Simulation summary

At the DFT (PBEsol) level, a 2D form of lead tin oxide PbSnO2 (uniaxial strain of +0.75% parallel to the shortest primitive vector) (remark: doubtful) shows an electron affinity of 3.2 eV.

At the r2SCAN+rVV10 level, the beryllium cadmium oxide Be3CdO4 (space group I-42m, #121) shows a shear modulus (Hill average) of 83.44 GPa, a Young's modulus (Hill average) of 217.6 GPa, an elastic constant C11 of 294.1 GPa, an elastic constant C12 of 142.1 GPa and an elastic constant C13 of 150.3 GPa.

At the DFT (PBE) level, Al2NP (space group P3m1, #156) (in the Ga2NP lattice) shows a mean distance to the nearest neighbour of 2.079 Å and a mean distance from the Al site to its first shell of neighbours of 2.165 Å.

According to DFT (PBE), the strontium hafnium niobium oxide Sr2HfNbO6 (space group P4/mmm, #123) (remark: doubtful: it includes the strain energy of another functional's geometry) has a formation energy of -3.1 eV/atom.

At the HSE06@PBE level, SnGe5N8 (space group R-3m, #166) (pressurized to 4 GPa) shows a computed smallest direct gap of 2.955 eV.

According to GFN1-xTB (tight binding), the gallium aluminum arsenide GaAl2As3 (space group P3m1, #156) has a volume of 22 Å³/atom.

According to GW (G₀W₀@PBEsol), cubic barium titanium oxide has a computed smallest direct gap of 3.212 eV. When BaTiO3 (Pm-3m) is measured, the band gap is 3.41 eV (thermal gap from high-temperature equilibrium conductivity (above 600 C), conductivity minimum vs PO2).

According to optB86b-vdW, Co4GePt (space group P-6m2) has a computed band gap of 0.0 eV.

According to r2SCAN meta-GGA, carborundum (SiC) (space group P63/mmc, #194) (remark: doubtful: it includes the strain energy of another functional's geometry) has an energy relative to the P63mc structure of 863.3 meV/atom.

At the EAM (force field) level, Fe2CoAl intermetallic (space group P4/mmm, #123) (remark: doubtful: it relaxed to a cell whose proportions differ from the given one's by over 8%) shows a shear modulus (Hill average) of 55.19 GPa, a Young's modulus (Hill average) of 145.0 GPa, an elastic constant C11 of 194.7 GPa, an elastic constant C12 of 124.3 GPa, an elastic constant C13 of 113.5 GPa and an elastic constant C33 of 127.6 GPa.

According to DFT (PBEsol), Ge2Si3C3Sn2 (space group R3m, #160) ((0001) biaxial strain, ε = -1%) has a computed band gap of 0.0 eV.

At the r2SCAN+D3(BJ) level, CuIn intermetallic (space group P3m1, #156) (remark: doubtful: it includes the strain energy of another functional's geometry) shows a formation energy of 0.3 eV/atom.

At the DFT (PBEsol) level, SiO2 (space group P6522) (+1.5% uniaxial strain along [0001]) shows an energy relative to the unstrained cell of 1.038 meV/atom and a uniaxial stress, positive in tension of 1.330 GPa.

According to DFT-LDA, Mg3ZnO4 (space group Cmmm) has a bulk modulus of 172 GPa.

At the SevenNet-0 (machine-learned potential) level, ferroelectric lithium metatantalate (space group R3c, #161) shows a formation energy of -2.7 eV/atom. In experiments on it, the formation enthalpy is -1419.2 kJ/mol, or -2.9418 eV/atom (hexagonal, 298 K).

According to GLLB-SC, the aluminum gallium phosphide AlGa2P3 (space group P3m1, #156) has a computed band gap of 2.7 eV.

According to EAM (force field), Ti3MoAl8 (space group Imm2) (-2% uniaxial strain along [100]) has a volume of 17 Å³/atom.

At the DFT-LDA level, Cd5ZnS3Se3 (space group P3m1, #156) ((0001) biaxial strain, ε = +0.5%) shows an energy relative to the unstrained cell of 0.286 meV/atom and a mean in-plane stress, positive in tension of 0.483 GPa.

According to MACE-MPA-0 (machine-learned potential), Sn6S5Se (space group P-3m1, #164) has a lowest optical phonon at the zone centre (negative if imaginary) of -30.76 cm⁻¹.

At the DFT (PBEsol) level, 10H-ZnS (space group P63mc) (-1% uniaxial strain along [1-100]) shows a computed smallest direct gap of 2.072 eV. Measurements on unstrained ZnS (cubic, F-43m) find a band gap of 3.8 eV (single crystal).

At the SevenNet-0+D3(BJ) (machine-learned potential) level, ice VIII (H2O) (space group I41/amd) (+3.6% shear strain between [110] and [001]) shows an energy relative to the unstrained cell of 0.244 meV/atom and a shear stress of 0.371 GPa.

At the r2SCAN+rVV10 level, RuIr2Co2 intermetallic (space group I4/mmm, #139) shows a magnetic moment of 0.8 μB/atom.

According to DFT (PBE), K4Cl3Br (space group Pmmm) (+2.4% biaxial strain in the (010) plane) has a computed band gap of 4.8 eV.

According to DFT (PBEsol), PdHg2Zn intermetallic (space group Pmm2, #25) ((001) biaxial strain, ε = -1.5%) (remark: doubtful) has an energy relative to the unstrained cell of 2.880 meV/atom.